| Formula | Space group | Case | Theory | Remark | Result |
|---|---|---|---|---|---|
| ordered Ge0.5Si2Sn0.5C2 | #8 | - | BLYP | - | density of states within about 0.4 eV of the Fermi energy 0.098 states/eV per atom |
| ordered Zr0.5Ti0.5N | #6 | Hf_Ti center (site 1 of 3), sublattice concentration 1/6 | PW91 | - | density of states within about 0.4 eV of the Fermi energy 0.408 states/eV per atom |
| GeNiPdSi | #6 | Ge_Pd^0 center (site 1 of 2), 32-atom supercell | PBE | - | density of states within about 0.4 eV of the Fermi energy 0.331 states/eV per atom |
| NbS3SeW | #8 | - | PBE+D3(BJ) | doubtful | density of states within about 0.4 eV of the Fermi energy 0.443 states/eV per atom |
| iridium platinum silicide (IrPtSi2) | #31 | (1 0 0) surface plane, 7.1 Å thick | rev-vdW-DF2 | - | density of states within about 0.4 eV of the Fermi energy 0.460 states/eV per atom |
| cadmium tin oxide (CdSn3O4) | - | Ag_Sn center (site 2 of 2) in a sheet, doped with 16.7% silver | PBE+D3(BJ) | - | density of states within about 0.4 eV of the Fermi energy 0.274 states/eV per atom |
| CSi9 | I-4m2 | - | r²SCAN | - | density of states within about 0.4 eV of the Fermi energy 0.040 states/eV per atom |
| silver tantalum antimonide (AgTa2Sb3) | #115 | - | PBE | - | density of states within about 0.4 eV of the Fermi energy 0.488 states/eV per atom |
| ThFeB4 | Cmmm | - | PBEsol | - | density of states within about 0.4 eV of the Fermi energy 0.385 states/eV per atom; spin polarisation near the Fermi level -2.45 %; max. atomic spin moment ms 0.342 Bohr magnetons |
| AuLa2Pt3Si2Sn2 | #5 | - | SCAN | - | density of states within about 0.4 eV of the Fermi energy 0.438 states/eV per atom |
| CGeSiSn | #156 | - | r²SCAN+rVV10 | - | density of states within about 0.4 eV of the Fermi energy 0.065 states/eV per atom |
| intermetallic Li7Pb2 | #65 | - | r²SCAN | - | density of states within about 0.4 eV of the Fermi energy 0.171 states/eV per atom |